Computed values

When magnesium carbodiimide (MgCN2) (P63/mmc, no. 194) is calculated with HSE06, the calculated band gap is 5.04 eV.
When CdGePAs (010) (Cc, no. 9) (4.1 Å film) is calculated with HSEsol, the calculated smallest direct gap is 1.668 eV.
When rock-salt CdS (Fm-3m) is calculated with HSE06, the calculated widest gap near the Fermi level is 1.234 eV and the calculated gap between filled and empty levels is 1.234 eV. In the lab, CdS (hexagonal, P63mc) shows a band gap of 2.53 eV.
We ran HISS on the (101) surface plane of scandium monogermanide (ScGe) (I41/amd, no. 141) (7.6 Å film) and found that its calculated band gap is 0.00 eV.
When the (010) surface of Lu2Si2O7 (P21/c) (15.9 Å film) is calculated with vdW-DF2, the ionization energy is 7.10 eV.
We ran HSE06 on Al3Ru4W (100) (I4/mmm, no. 139) (8.5 Å film) and found that its work function is 4.78 eV.
When Mg2AgInS4 (Cm) is calculated with LMBJ, the mean electron mass is 0.33 m_e.
We ran optPBE-vdW on the neutral N interstitial (N_i) in AuLaSrGe (F-43m, no. 216) (32-atom cell, from the pure elements) (remark: doubtful: it includes the strain energy of another functional's geometry) and found that its defect formation energy is -0.51 eV.
When MnNi3Ga2 (P-3m1) is calculated with r²SCAN-L, the density of states within about 0.2 eV of the Fermi level is 0.586 states/eV per atom, the spin polarisation near the Fermi level is -24.76 % and the largest spin moment on one atom is 3.547 μB.
We ran r²SCAN+D3(BJ) on BiCaBa2O6 (R-3, no. 148) and found that its calculated band gap is 0.00 eV.
We ran TM on Ga replacing Sn (Ga_Sn) in SnAu4Mg3 (Im-3m, no. 229) (1 in 4) and found that its density of states within about 0.4 eV of the Fermi level is 0.288 states/eV per atom.
When ZnAgHf (001) (P4/nmm, no. 129) (10.7 Å film) is calculated with LDA, the work function is 4.44 eV.